First-principles data

tetragonal Ir1 Rh4 Zr1 (113) [P4/mmm, tetragonal] / r2SCAN / surface energy: 2.28 J/m2
rhombohedral Ca2CrSiO7·3H2O [R3, rhombohedral] / r2SCAN+rVV10 / density: 2.62 g/cm³ / energy above competing phases: 100 meV/atom / cohesive energy: 4.76 eV/atom